First-principles data

| Formula | Symmetry | System | Theory | Remark | Result |
|---|---|---|---|---|---|
| triclinic C₁₂H₁₁NO₇ | #2 | - | r²SCAN + spin-orbit coupling | - | hole-band spin splitting 0.00 meV; valence-band spin-splitting constant 0.00 eV Å; CB spin splitting 0.00 meV; spin-splitting strength α in the conduction band 0.00 eV Å |
| monoclinic Mg-Ir-Zn compound Mg₂IrZn₂ | #15 | - | r²SCAN | - | small-sphere absorption in water over the 400–700 nm range 16 μm²/μm³; small-sphere absorption in water over the 700–1350 nm range 5.2 μm²/μm³ |
| monoclinic Ca₃AsP | #14 | - | r²SCAN+rVV10 shifted to the HSE06 gap | - | n∞ 2.82; electronic part of the relative permittivity (εel) 7.94; 589 nm refractive index 3.51; birefringence in the long-wavelength limit 0.041; optical birefringence at 589 nm 0.150; E_onset (direct absorption, α = 1/μm) 1.68 eV |
| orthorhombic LaBiMn₂O₆ (lanthanum bismuth manganese oxide) | #26 | - | r²SCAN+U shifted to the HSE06 gap | - | n∞ 2.50; electronic part of the relative permittivity (εel) 6.25; 589 nm refractive index 2.78; birefringence in the long-wavelength limit 0.121; optical birefringence at 589 nm 0.251; E_onset (direct absorption, α = 1/μm) 2.34 eV |
| Zr2Mn2C3 | C2/m | - | r²SCAN | - | nearest-neighbour bond length d(Mn–C) 1.96 Å; nearest-neighbour bond length d(Zr–C) 2.27 Å |
| SrCa3Zn8 | R3m | - | r²SCAN | - | interband ε2 at 0.5 eV 66; interband ε2 at 0.75 eV 38; interband ε2 at 1 eV 31; interband ε2 at 1.25 eV 40; interband ε2 at 1.5 eV 25; interband ε2 at 2 eV 7.2 |
| trigonal La-Ir compound La₂Ir | #164 | - | r²SCAN+rVV10 | - | avg. Im ε_inter for λ from 800 to 2500 nm 29 |
| monoclinic Ta-Nb-Mo compound Ta₄Nb₄Mo₃ | #12 | - | r²SCAN | - | ε′(633 nm) -2.6; absorptive part ε2 of the complex permittivity for 633 nm light 23 |
| K2HgCdBr6 | R3 | - | r²SCAN | - | r2SCAN band gap without spin-orbit coupling 1.29 eV |
| monoclinic FrTiPo₂ | #15 | - | r²SCAN+rVV10 | - | calculated energy band gap 0.95 eV |
| La2Fe3B5 | C2 | - | r²SCAN | - | average QTAIM atomic volume of La 21.1 Å³; average QTAIM atomic volume of Fe 11.8 Å³; average QTAIM atomic volume of B 10.5 Å³ |
| tetragonal P₄N₄Br₈ | #86 | - | r²SCAN + spin-orbit coupling | - | hole-band spin splitting 0.00 meV; valence-band spin-splitting constant 0.00 eV Å; CB spin splitting 0.00 meV; spin-splitting strength α in the conduction band 0.00 eV Å |
| rhombohedral SrB₂S₄ | #148 | - | HSE06 | - | calculated smallest valence-to-conduction band separation at the same k-point 3.94 eV; calculated Eg^SOC 3.94 eV |
| monoclinic BaPb₂Sn₃Se₆ (barium lead tin selenide) | #12 | 119Sn nuclear gamma resonance (NGR) spectrum | r²SCAN+rVV10 | - | mean IS (vs. CaSnO₃ or SnO₂) 3.81 mm/s |
| trigonal CsSrPrBr₆ (cesium strontium praseodymium bromide) | #163 | - | r²SCAN+rVV10 | - | volume per atom 42.7 Å3/atom |
| MgCu2Al | P63/mmc | - | r²SCAN | - | plasma energy ħω_p 7.19 eV; Fermi-surface rms average of vF 10.9 ×10⁵ m/s; product of electrical resistivity ρ and carrier mean free path λ 10.6 ×10⁻¹⁶ Ω m²; lowest Drude plasma frequency 5.91 eV; maximum plasma energy ħω_p 7.75 eV; ρ × λ (best axis) 9.25 ×10⁻¹⁶ Ω m² |
| Sc2V4Fe3C3 | C2/c | - | r²SCAN | - | DOS(EF) 0.54 per eV per atom |
| rhombohedral Cs₄PtP₂ (cesium platinum phosphide) | #166 | - | r²SCAN+rVV10 shifted to the HSE06 gap | - | E_onset (direct absorption, α = 10/μm) 1.37 eV; ideal solar cell efficiency for a 0.5 μm thick absorber with direct absorption only 22.6 % |
| monoclinic ordered Ba₃Sb₁.₅P₀.₅ | #14 | - | r²SCAN+rVV10 | - | stiffness coefficient c11 37.5 GPa; stiffness coefficient c12 23.9 GPa; stiffness coefficient c13 18.0 GPa; stiffness coefficient c22 56.0 GPa; stiffness coefficient c23 18.4 GPa; stiffness coefficient c33 30.5 GPa |
| trigonal KNaOsCl₆ (potassium sodium osmium chloride) | #149 | - | r²SCAN+rVV10 | - | magnitude of the spin contribution to the osmium magnetic moment in the presence of SOC 1.10 μ_B |
| monoclinic Ag-Bi compound AgBi₂ | #12 | - | r²SCAN+rVV10 | - | interband ε2 at 0.5 eV 33; interband ε2 at 0.75 eV 32; interband ε2 at 1 eV 29; interband ε2 at 1.25 eV 27; interband ε2 at 1.5 eV 27; interband ε2 at 2 eV 17 |
| monoclinic C₂H₉N₄O₄P | #9 | - | r²SCAN+rVV10 shifted to the HSE06 gap | - | E_onset (direct absorption, α = 1/μm) 6.51 eV; calculated absorption onset relative to the band gap 0.01 eV; E_onset (direct absorption, α = 10/μm) 6.51 eV; direct absorption coefficient at 589 nm 0.00 per μm; ideal solar cell efficiency for a 0.5 μm thick absorber with direct absorption only 0.0 % |
| monoclinic Y-Fe-Al compound Y₄FeAl | #12 | - | r²SCAN | metallic, and in good metals electrons carry most of the heat | bulk modulus divided by modulus of rigidity 2.61; longitudinal acoustic velocity 3.95 km/s; transverse sound velocity 1.99 km/s; mean acoustic wave velocity 2.23 km/s; Debye temperature θD 223 K; lower limit of lattice thermal conductivity 0.50 W/(m·K) |
| tetragonal Ta-Mo-Cr compound Ta₄MoCr | #123 | - | r²SCAN | - | interband ε2 at 0.5 eV 83; interband ε2 at 0.75 eV 36; interband ε2 at 1 eV 28; interband ε2 at 1.25 eV 25; interband ε2 at 1.5 eV 22; interband ε2 at 2 eV 23 |
| cubic Pd-Pt-Ag-Sn compound PdPtAgSn | #216 | - | r²SCAN | - | shear modulus 20.9 GPa; Young's modulus 60.0 GPa; Poisson ratio (ν) 0.44; volumetric mass density 13 g/cm³; bulk modulus under hydrostatic loading 159 GPa; A^U 52 |
| monoclinic CmSeBr | #14 | - | r²SCAN+rVV10 | - | hole effective mass along [001] 0.30 mₑ; hole effective mass along the b axis 7.3 mₑ |
| cubic Ni₄GaSb₁₂ (nickel gallium antimonide) | #204 | - | r²SCAN | - | volume per atom 23.1 Å3/atom |
| rhombohedral Sr-Mg-Zn compound Sr₂Mg₁₅Zn₂ | #166 | - | r²SCAN | - | small-sphere absorption in water over the 400–700 nm range 10 μm²/μm³; small-sphere absorption in water over the 700–1350 nm range 2.6 μm²/μm³ |
| tetragonal NdOI | #129 | - | r²SCAN+rVV10 | - | conduction-band effective mass 1.20 mₑ |
| TlPd2S3 | R-3m | - | r²SCAN | - | volume per atom 22.0 Å3/atom |
| monoclinic Ba₃NSe | #15 | - | r²SCAN+rVV10 | - | DOS(EF) 0.041 per eV per atom |
| hexagonal InTa₄S₈ (indium tantalum sulfide) | #194 | - | r²SCAN | - | free-carrier plasma energy without interband screening 2.14 eV; smallest eigenvalue of the unscreened plasma frequency tensor 0.25 eV; lowest plasmon excitation energy 1.15 eV; width Δ(ħω) of the transparency band above the plasmon 1.03 eV; total solar absorptance of an opaque surface 71 %; VLT (10 nm film) 72 % |